Calculations on p-type conduction in F10HPPb2 (space group P-1) with r2SCAN+SOC yield a Seebeck coefficient at 300 K (doping 1e+18 per cm³) of 665 μV/K, a Seebeck coefficient at 300 K (doping 1e+19 per cm³) of 467 μV/K, a Seebeck coefficient at 300 K (doping 1e+20 per cm³) of 272 μV/K and a Seebeck coefficient at 300 K (doping 1e+21 per cm³) of 103 μV/K.
Measurements on MnS2 (Pa-3) find a formation enthalpy of -223.8 kJ/mol, or -0.7732 eV/atom (hauerite, 298 K). Calculations on pyrite-type manganese disulfide with DFT-r2SCAN yield a formation energy of -0.72 eV/atom.